Task: estimate the DFT-LDA result for Ca3ZnAl3In2 in P-62m.
Answer: DOS near EF (about ±0.2 eV) 0.422 states/eV per atom

Q: What does r2SCAN+rVV10 give for orthorhombic NbRuIrCo in Pmmm ((001) in-plane biaxial strain of -0.8%)?
A: The DOS near EF (about ±0.2 eV) is 0.773 states/eV per atom, the average Fermi velocity is 4.295 10⁵ m/s, the E_strained − E_unstrained is 2.648 meV/atom and the ⟨σ∥⟩ (tension positive) is -3.936 GPa.

Task: estimate the r2SCAN meta-GGA result for tetragonal Nb₂Mo in I4/mmm.
Answer: DOS near EF (about ±0.2 eV) 0.885 states/eV per atom, average Fermi velocity 5.430 10⁵ m/s, direction-averaged Drude plasma frequency 7.462 eV, ab-plane unscreened plasma frequency 7.883 eV, Drude ħω_p (c-axis component) 6.538 eV and ⟨ρλ⟩ (orientational average) 6.319 10⁻¹⁶ Ω m²

Q: What does optB88-vdW give for tetragonal LaCuAl₃ in I4mm?
A: The DOS near EF (about ±0.2 eV) is 0.296 states/eV per atom.

Q: What does r2SCAN meta-GGA give for cubic TiCr₂Mn in F4̄3m?
A: The DOS near EF (about ±0.2 eV) is 0.692 states/eV per atom and the average Fermi velocity is 3.990 10⁵ m/s.

Task: estimate the DFT-LDA result for monoclinic Mg₂La₂Ag₃AuAl₂ in C2.
Answer: DOS near EF (about ±0.2 eV) 0.767 states/eV per atom

Task: estimate the DFT-LDA result for tetragonal BaZnCd₃ in I4mm (using the BaZnIn₃ cell parameters).
Answer: DOS near EF (about ±0.2 eV) 0.706 states/eV per atom

Q: What does OFR2 give for hexagonal HoCo₃B₂ in P6/mmm ([112̄0] axis strained uniaxially by +3%) (remark: doubtful)?
A: The DOS near EF (about ±0.2 eV) is 0.576 states/eV per atom and the spin polarisation of the electronic states near the Fermi level is -25.70 %.

Q: What does r2SCAN meta-GGA give for SrZrRh2 in P4/mmm?
A: The DOS near EF (about ±0.2 eV) is 0.395 states/eV per atom and the average Fermi velocity is 5.287 10⁵ m/s.

Q: What does TASK give for orthorhombic La₂PdSi₃ in Pmm2 ((001) in-plane biaxial strain of +2%)?
A: The DOS near EF (about ±0.2 eV) is 0.306 states/eV per atom.

Q: What does r2SCAN meta-GGA give for tetragonal TiRu₃C₂N₂ in I4/mmm?
A: The DOS near EF (about ±0.2 eV) is 0.912 states/eV per atom.

Task: estimate the r2SCAN meta-GGA result for Ca3Mg3Zn2 in P-62m.
Answer: DOS near EF (about ±0.2 eV) 0.660 states/eV per atom

Q: What does OFR2 give for trigonal VNbCSn in P3̄m1?
A: The DOS near EF (about ±0.2 eV) is 0.556 states/eV per atom.

Task: estimate the SG4 result for tetragonal Sr₃CdIn₂ in P4/mmm.
Answer: DOS near EF (about ±0.2 eV) 0.624 states/eV per atom

Q: What does vdW-DF-cx give for 1T-NbSe₂ ([11̄00] axis strained uniaxially by +1.5%)?
A: The DOS near EF (about ±0.2 eV) is 0.612 states/eV per atom, the average Fermi velocity is 4.474 10⁵ m/s, the E_strained − E_unstrained is 1.866 meV/atom and the uniaxial stress (+ tensile, − compressive) is 1.641 GPa.

Task: estimate the WC result for tetragonal Re₂CoAl₃ in P4/mmm.
Answer: DOS near EF (about ±0.2 eV) 0.789 states/eV per atom

Q: What does BLYP give for rhombohedral ordered Si₀.₅Ge₀.₅ in R3 (external pressure of 5 GPa)?
A: The DOS near EF (about ±0.2 eV) is 0.133 states/eV per atom.

Q: What does r2SCAN-L give for monoclinic Au₃Ag₂ in C2/m (external pressure of 4 GPa)?
A: The DOS near EF (about ±0.2 eV) is 0.254 states/eV per atom.

Task: estimate the LAK result for cubic HfV₄W in F4̄3m (using the TiV₄W cell parameters).
Answer: DOS near EF (about ±0.2 eV) 1.500 states/eV per atom

Task: estimate the LDA+SOC result for InY2Ag in P4/mmm.
Answer: DOS near EF (about ±0.2 eV) 0.829 states/eV per atom and average Fermi velocity 3.094 10⁵ m/s

Task: estimate the HSE06 hybrid DFT result for tetragonal LaRhGe₃ in I4mm.
Answer: DOS near EF (about ±0.2 eV) 0.250 states/eV per atom

Task: estimate the DFT (PBEsol) result for orthorhombic Ni₃S in Cmcm ((001) in-plane biaxial strain of +1.5%).
Answer: DOS near EF (about ±0.2 eV) 1.031 states/eV per atom, E_strained − E_unstrained 3.471 meV/atom and ⟨σ∥⟩ (tension positive) 3.138 GPa

Task: estimate the r2SCAN meta-GGA result for cubic Ti₆MoSn in Pm3̄.
Answer: DOS near EF (about ±0.2 eV) 1.721 states/eV per atom

Task: estimate the r2SCAN meta-GGA result for tetragonal CaAuAg₃ in I4mm.
Answer: DOS near EF (about ±0.2 eV) 0.377 states/eV per atom

Task: estimate the HSE06 hybrid DFT result for tetragonal HfAlC₂ in P4/mmm.
Answer: DOS near EF (about ±0.2 eV) 0.429 states/eV per atom

Q: What does DFT (PBEsol) give for rhombohedral La₂Al₂S in R3̄m?
A: The DOS near EF (about ±0.2 eV) is 0.386 states/eV per atom, the polycrystalline shear modulus in the Voigt-Reuss-Hill approximation is 48.25 GPa, the Hill Young's modulus EH is 118.4 GPa, the elastic stiffness c11 is 153.3 GPa, the elastic stiffness c12 is 44.56 GPa and the elastic stiffness c13 is 46.76 GPa.

Task: estimate the DFT-LDA result for tetragonal GaAlNAs in P4̄m2.
Answer: DOS near EF (about ±0.2 eV) 0.156 states/eV per atom

Task: estimate the vdW-DF2 result for cubic Ba₃PtN in Pm3̄m.
Answer: DOS near EF (about ±0.2 eV) 0.581 states/eV per atom, polycrystalline shear modulus in the Voigt-Reuss-Hill approximation 17.24 GPa, Hill Young's modulus EH 44.45 GPa, elastic stiffness c11 69.82 GPa, elastic stiffness c12 17.88 GPa and elastic stiffness c44 13.03 GPa

Task: estimate the r2SCAN meta-GGA result for rhombohedral ZnSc₂O in R3m.
Answer: DOS near EF (about ±0.2 eV) 0.736 states/eV per atom, average Fermi velocity 2.548 10⁵ m/s, direction-averaged Drude plasma frequency 3.355 eV, ab-plane unscreened plasma frequency 3.813 eV, Drude ħω_p (c-axis component) 2.166 eV and ⟨ρλ⟩ (orientational average) 14.56 10⁻¹⁶ Ω m²

Task: estimate the PBEsol+SOC result for rhombohedral Cu₂MoBr₆ in R3̄ ((0001) in-plane biaxial strain of -1.2%).
Answer: DOS near EF (about ±0.2 eV) 0.483 states/eV per atom, max. atomic spin moment ms 1.790 μB and maximum magnitude of the site-projected orbital moment 0.060 μB

Task: estimate the HSE06 hybrid DFT result for orthorhombic WGeSi in F222.
Answer: DOS near EF (about ±0.2 eV) 0.304 states/eV per atom

Task: estimate the DFT (PBEsol) result for hexagonal NbPdGe in P6₃mc.
Answer: DOS near EF (about ±0.2 eV) 0.664 states/eV per atom, polycrystalline shear modulus in the Voigt-Reuss-Hill approximation 61.05 GPa, Hill Young's modulus EH 164.6 GPa, elastic stiffness c11 297.8 GPa, elastic stiffness c12 175.3 GPa and elastic stiffness c13 128.5 GPa